According to GGA-PBE, a (010)-oriented surface of silicon carbide in Cm (7.0 Å film) has a surface energy of 1.3 J/m². In experiments on SiC (hexagonal, P63mc), the mean surface energy is 3 J/m².
At the MACE-MPA-0 (machine-learned potential) level, a (11-20)-oriented surface of CdHgZnTe3 in P3m1 (4.5 Å film) shows a surface energy of 0.1 J/m².
According to LDA, a (010)-oriented surface of PdNiSi2 in Pmn2_1 (5.4 Å film) (remark: doubtful: it includes the strain energy of another functional's geometry) has a surface energy of 2.1 J/m².
According to rSCAN, the (100) surface of BaHCl in P4/nmm (11.1 Å film) (remark: doubtful: it includes the strain energy of another functional's geometry) has a surface energy of 0.5 J/m².